the gas-phase dissociation Si(CH2tBu)F3 → Si(CH2tBu)F2 + F by B2GP-PLYP-D3(BJ)//ωB97X-D3(BJ) (remark: not checked against measurements) -> bond dissociation energy at 0 K 6.96 eV
Zn–Br pair (neutral atoms, isolated), lowest state found, positive when the dipole vector (− to +) points toward Br by scalar-relativistic r2SCAN -> dipole moment at R = 0.6 Å 1.32 D, dipole moment at R = 0.7 Å 0.72 D, dipole moment at R = 0.8 Å 0.92 D, dipole moment at R = 0.9 Å 1.38 D, dipole moment at R = 1 Å 1.37 D, dipole moment at R = 1.1 Å 1.19 D
α-quartz SiO2 (P3221), C on Si's site next to interstitial Na, charge 0, C1 symmetry, local vibrational mode: the highest of 2, mainly a stretch of O-C by PBEsol at r2SCAN's lattice (remark: its lab check passed, but had no case like this) -> wave number within the harmonic approximation 1338 1/cm
gaseous GaBr2(NHMe2), name: dibromo(dimethylamine)gallium by ωB97M-V//ωB97X-D3(BJ) (remark: not checked against measurements) -> adiabatic electron affinity (AEA) 2.48 eV
bixbyite indium sesquioxide (#206), vacancy–tin complex (v(In)–Sn(In)), charge -1, spin 1/2, on the In site with 6 O at a mean 2.18 Å and the In site with 6 O at a mean 2.19 Å, about C1 symmetry, nucleus: In with 6 O at 2.11 to 2.24 Å, 2.23 Å from the atom with the most spin by HSE06 (remark: this charge is never the stable one) -> CQ(¹¹⁵In) 157 MHz, η_EFG 0.53, ∫(ρ↑ − ρ↓) dV over the atom's Voronoi cell -0.006 electrons, spin-up minus spin-down s occupation in the atom's PAW sphere -0.006 electrons, atomic p spin population ρp (PAW sphere) -0.005 electrons, d-orbital spin population in the atom's PAW sphere 0.002 electrons
reaction Al(acac)* → Al* + acac* on Al-terminated θ-CuAl2(001) precovered with 10.9 O per nm², 1.46 nm² cell, acac: acetylacetonate by harmonic transition-state theory on rev-vdW-DF2 (remark: this method missed its lab check on clean surfaces' barriers; the surface itself rearranges; the layer has a lower arrangement that the search missed; the saddle has no imaginary mode on a rigid slab; counts from the reactant's rearranged layer; the top may be too high, as its layer is in a higher form than the reactant's; may include a further rebuilding of the surface; the barrier may be too low, as DFT didn't follow the whole path) -> 300 °C reverse rate constant per site at unit coverages, log10(k/s⁻¹) -9.1
TiCl4/AlN(10-10)-(OH,H) with one OH on every top Al and one H on every top N, molecular adsorbate, areal density 1.08 nm⁻² by r2SCAN+rVV10 (remark: not checked against measurements; the surface is metastable, as it has a lower form) -> E_slab+ads − E_slab − E_ads,free -1.71 eV
gas-phase dissociative electron attachment e⁻ + Ir(MeCp)(C2H4)2 → Ir(C2H4)2⁻ + MeCp by PBE0-D3(BJ)//ωB97X-D3(BJ) (remark: not checked against measurements) -> 0 K thermochemical limit for the reaction 2.94 eV
dissociative attachment of an electron to an isolated TaCl5(thf) molecule to give TaCl4(thf) and an atomic chlorine anion, thf: tetrahydrofuran by B2GP-PLYP-D3(BJ)//ωB97X-D3(BJ) (remark: not checked against measurements) -> 0 K thermochemical limit for the reaction 0.31 eV
bare (0001) surface of hexagonal La2O3, top La atom (originally bonded to 6 O) carrying 3 acac (the surface has 3 H on its O atoms), periodic surface cell, 1.20 nm² in area by r2SCAN+rVV10 (remark: a state may be metastable; crowded by its periodic images) -> Bader charge q of the lanthanum atom 2.14 e, summed ligand Bader charge -2.57 e, outward atomic displacement of La 0.27 Å, minimum La-surface bond length 2.28 Å, number of bonds still linking the La atom to the surface 4
clean molybdenum (110) surface, full inhibitor layer of pinacolborane (bound by HBpin → BC6H12O2* + ½ H2), 1.54 nm² supercell, coverage of 2.6 molecules/nm² by RPBE//r2SCAN+rVV10 (remark: r2SCAN+rVV10 missed its lab check on layers' densities and losses; this form may be reached only by further steps) -> mean reaction energy per molecule 0.21 eV, reaction energy for returning the most weakly bound molecule to the layer 0.54 eV
CH3COCHCOCH3 adsorbate layer on the ruthenium (10-11) surface, 0.93 nm² cell, acac: acetylacetonate by rev-vdW-DF2 (remark: not checked against measurements) -> mean formation energy per adsorbate at 1.1 per nm², referenced to CH4(g), H2O(g) and H2(g) 2.97 eV, mean formation energy per adsorbate at 2.2 per nm², referenced to CH4(g), H2O(g) and H2(g) 3.24 eV, mean formation energy per adsorbate at 3.2 per nm², referenced to CH4(g), H2O(g) and H2(g) 3.73 eV, mean formation energy per adsorbate at 4.3 per nm², referenced to CH4(g), H2O(g) and H2(g) 4.39 eV